With DFT (r2SCAN), we obtain for Ba2AuZn3Al4 [P-4m2] an Al 3p orbital occupancy per atom of 2.9 and an occupied Al 3p band centre relative to E_F of -2.34 eV. Calculations on Ac3AlS6 [Cmc2_1] with r²SCAN+rVV10 yield an Al 3p orbital occupancy per atom of 1.6, an Ac 6d orbital occupancy per atom of 1.7, an Ac 5f orbital occupancy per atom of 0.5, a centroid of the occupied Ac 5f PDOS (E_VBM = 0) of -2.35 eV, a S 3p orbital occupancy per atom of 4.7 and a centroid of the occupied S 3p PDOS (E_VBM = 0) of -1.76 eV.